First-principles data

WC gives a neutral S vacancy (VS) (site 3 of 4) in HgZn$_{2}$S$_{3}$ (Pmm2) (48-atom cell, from the pure elements) a formation energy E$_{f}$ of 2.37 eV.
HSE06 gives a neutral O vacancy (VO) in K$_{3}$CoN$_{6}$O$_{12}$ (Fm$\bar{3}$) (44-atom cell, from the pure elements) (remark: doubtful: it includes the strain energy of another functional's geometry) a formation energy E$_{f}$ of 2.14 eV.
r²SCAN predicts that a neutral Hf vacancy (VHf) (15-fold site) in Hf$_{2}$RuSi$_{2}$ (C2/m) (30-atom cell, from the pure elements) has a formation energy E$_{f}$ of 4.11 eV.
r²SCAN predicts that neutral Te on the Fe site (TeFe) in TiFeTe (F$\bar{4}$3m) (48-atom cell, from the pure elements) has a formation energy E$_{f}$ of 6.75 eV.
HSE06 predicts that a neutral Mn vacancy (VMn) in MnCo$_{4}$In (F$\bar{4}$3m) (24-atom cell, from the pure elements) (remark: doubtful: it includes the strain energy of another functional's geometry) has a formation energy E$_{f}$ of 2.02 eV.
BEEF-vdW gives neutral Co on the Ir site (CoIr) in Ti$_{4}$Ir$_{2}$Co (R$\bar{3}$m) (28-atom cell, from the pure elements) (remark: doubtful: it includes the strain energy of another functional's geometry) a formation energy E$_{f}$ of 1.24 eV.
LDA gives a neutral S vacancy (VS) in MgZnS$_{2}$ (I$\bar{4}$2d) (32-atom cell, from the pure elements) (remark: doubtful: it includes the strain energy of another functional's geometry) a formation energy E$_{f}$ of 4.35 eV.
BEEF-vdW gives a neutral Na vacancy (VNa) in NaMg$_{2}$AlS$_{4}$ (I$\bar{4}$2m) (64-atom cell, from the pure elements) (remark: doubtful: it includes the strain energy of another functional's geometry) a formation energy E$_{f}$ of 3.50 eV.